Computed values

* TiAgAuIn (space group I-4m2, tetragonal), 197Au Mössbauer spectrum: DFT (r2SCAN) ΔE_Q(Au) -0.16 mm/s, electric field gradient V_zz at Au -1.50 ×10²¹ V/m², EFG asymmetry (Au) 0.00
* VIr2Zn2 (space group Cmmm, orthorhombic): r2SCAN + SOC anisotropy constant K 1.05 MJ/m³, magnetocrystalline anisotropy energy 0.47 meV per magnetic atom
* BaPd2Zn2 (space group Fddd, orthorhombic): DFT (r2SCAN) elastic stiffness C66 3.5 GPa
* Ca3Pu2TiN6 (space group Cm, monoclinic): DFT (r2SCAN) theoretical electronic band gap 0.32 eV
* Cu5Au2Ga2 (space group P-1, triclinic), 197Au Mössbauer spectrum: DFT (r2SCAN) ΔE_Q(Au) 1.39 mm/s, electric field gradient V_zz at Au 12.5 ×10²¹ V/m², EFG asymmetry (Au) 0.57
* RbWO(P2O7) (space group P21/c, monoclinic), temperature: 300 K: r2SCAN+U median group velocity of heat-carrying phonons along the direction of lowest thermal conductivity 0.91 km/s, κ-weighted median phonon lifetime for transport along the least conductive direction 3.6 ps
* Bi4Ta2O11 (space group P-1, triclinic), V_Ta (q = 0), 2i, frac. coords. 0.41 0.2 0.69, μ_Ta at the Ta-rich limit: DFT (r2SCAN) (remark: ends as Bi on Ta's site beside a vacancy of Bi) defect formation enthalpy ΔH_f 13.64 eV
* CdSnGeAsP (space group P1, triclinic): DFT (r2SCAN) rms vibrational amplitude of cadmium along a single axis at T = 298 K 0.148 Å, rms vibrational amplitude of tin along a single axis at T = 298 K 0.105 Å, rms vibrational amplitude of germanium along a single axis at T = 298 K 0.103 Å, rms vibrational amplitude of arsenic along a single axis at T = 298 K 0.102 Å, rms vibrational amplitude of phosphorus along a single axis at T = 298 K 0.101 Å
* bilayer with BiBrTe on top of MoS2: r2SCAN+rVV10 with HSE06 band edges (remark: this method failed a lab check: barrier for holes) valence band discontinuity ΔE_v (positive if higher in MoS2) -0.356 eV
* Sr2Ag3AuAl4 (space group P-4m2, tetragonal): DFT (r2SCAN) magnitude of e²qQ/h at the Au site 38.2 MHz, highest NQR transition frequency for Au 19.1 MHz
* Sr5IrAu (space group C2/c, monoclinic), 197Au Mössbauer spectrum: DFT (r2SCAN) ΔE_Q(Au) 0.82 mm/s, electric field gradient V_zz at Au 7.25 ×10²¹ V/m², EFG asymmetry (Au) 0.61
* MAX-phase Cr2GaN: r2SCAN + SOC m_L(Cr) with spins along the c direction -0.017 μB, μ_orb of Cr (spins ∥ a) -0.015 μB